Computed values

LaScBr₄Cl₂ in Pm (+0.75% strain applied along the [001] axis) was studied in DFT (r2SCAN) (remark: doubtful), where its mean electron mass equals 2.00 electron masses.
Within mBJ, AlN (ε = +2% along [0001], all other strain components zero) is found to have a mean electron mass of 0.33 electron masses.
Tl₃ClBr₂ in P6̄m2 was studied in WC, where its mean electron mass equals 0.28 electron masses.
Within DFT (PBE), Y₂GeSiO₇ in Cm is found to have a mean electron mass of 0.49 electron masses.
Within PBE+D3(BJ), MgGeO₃ in P4mm is found to have a mean electron mass of 0.24 electron masses.
Within WC, MgZn3O4 in P3m1 (+0.8% uniaxial strain along [1-100]) is found to have a mean electron mass of 0.21 electron masses.
Within DFT (PBEsol), ordered Ge₁.₅Si₁.₅N₄ in Pm (ε_biax = -3% in the (001) plane, all other strains zero) (remark: doubtful) is found to have a mean electron mass of 0.46 electron masses.
In₂Ga₃Al₃N₈ in Pm (under biaxial strain of +0.5% in the (100) plane) was studied in DFT (PBEsol), where its mean electron mass equals 0.18 electron masses.
YTaO₄ in P4̄m2 (pressurized to 3 GPa) was studied in DFT (PBE) (remark: doubtful), where its mean electron mass equals 0.67 electron masses.
InF3 in Pm-3m was studied in DFT (PBEsol), where its mean electron mass equals 0.40 electron masses.
Within DFT (PBEsol), ordered PbTe₀.₅S₂.₅ in C2/c is found to have a mean electron mass of 0.30 electron masses.
cubic BaZrO₃ in Pm3̄m (under biaxial strain of -3% in the (001) plane) was studied in DFT (r2SCAN), where its mean electron mass equals 0.50 electron masses.